First-principles data

r2SCAN+U gives Fe1 La3 O7 [Cmcm, no. 63] a r.m.s. amplitude of vibration of oxygen parallel to the a axis at 298 K of 0.099 Å, a b-axis RMS displacement of O at 298 K of 0.108 Å and a root-mean-square displacement of oxygen along the c axis at 298 K of 0.089 Å. r²SCAN gives Ba2Ag(BO3)2 [C2/m] a distance to the convex hull of 0.0 meV/atom, an E_coh per atom of 5.79 eV atom⁻¹ and a crystal density of 5.28 g/cc. r2SCAN+rVV10 gives CePtBi [F-43m] a one-dimensional rms displacement of Ce atoms at 298 K of 0.075 Å, a one-dimensional rms displacement of Pt atoms at 298 K of 0.094 Å and a one-dimensional rms displacement of Bi atoms at 298 K of 0.077 Å. HSE06+SOC predicts that Ge1 Pt1 Zr1 [Pnma, no. 62] has an undoped thermopower S at 300 K with relaxation time inversely proportional to the DOS of -19 μV/K, an undoped thermopower S at 600 K with relaxation time inversely proportional to the DOS of -31 μV/K and an undoped thermopower S at 900 K with relaxation time inversely proportional to the DOS of -35 μV/K.